Computed values

compound & system & method & distance between the W-W neighbours that the load stretches most (at the highest stress) [Å] & radius of the largest void, to the nearest nucleus (at the highest stress) [Å] & largest lateral slip between neighbouring atoms (at the highest stress) [Å] \\
\hline
interstitial O at the Σ7 (321)[-111] symmetric tilt grain boundary in bcc W & one O atom per 0.38 nm² of boundary, pulled along its normal at 0 K with the lateral lattice held, 60-site bicrystal 5.5 Å across at its narrowest with boundaries 13 Å apart, strain counted from the clean bicrystal's length & r²SCAN & 3.67 & 2.4 & 0.1 \\